transition-state theory on RPBE with PBEsol's prefactor run on one Pd adatom at the triangular-microfaceted B step of the Pt(111) surface (remark: the same calculation in r2SCAN+rVV10 missed its lab check on barriers; the program warned about an electronic state; the prefactor is assumed, and may be tenfold off) finished: exchange-mediated step-descent rate per path, 25 °C = 0.0086 s⁻¹, exchange-mediated step-descent rate per path, 100 °C = 6.7 s⁻¹, exchange-mediated step-descent rate per path, 250 °C = 13000 s⁻¹, exchange-mediated step-descent rate per path, 400 °C = 880000 s⁻¹
transition-state theory on RPBE with r²SCAN+rVV10's prefactor run on a single Ni adatom at an A step (with a square microfacet) of Cu(111) (remark: the same calculation in r2SCAN+rVV10 missed its lab check on barriers; the prefactor is assumed, and may be tenfold off) finished: exchange-mediated step-descent rate per path, 25 °C = 1.3e+08 s⁻¹, exchange-mediated step-descent rate per path, 100 °C = 9e+08 s⁻¹, exchange-mediated step-descent rate per path, 250 °C = 8.3e+09 s⁻¹, exchange-mediated step-descent rate per path, 400 °C = 2.9e+10 s⁻¹